Q: What does r²SCAN+SOC give for a neutral Se vacancy (VSe) (site 1 of 3) in Sc₆ZnSe₅ (C2/m) (36-atom host supercell, chemical potentials taken from the elemental phases) (remark: doubtful: it includes the strain energy of another functional's geometry)?
A: The formation enthalpy is 4.50 eV.

Q: What does mTASK give for Ca2Pd3AgAs4 (P-4m2)?
A: The near-Fermi-level density of states (DOS, window half-width ≈ 0.4 eV) is 0.307 states/eV per atom.